Simulation summary

Formula; Space group; Method; Volume [Å³/atom]
HfTi₂N₄; Pnma; DFT-r2SCAN; 10.4
NaCa3Mn4Te8; P-3m1; DFT-r2SCAN; 28.2
Sm₂Au₉Al₁₄; I4/mmm; DFT-r2SCAN; 18.8
YRhTiO₅; Cmc2₁; DFT-r2SCAN; 13.0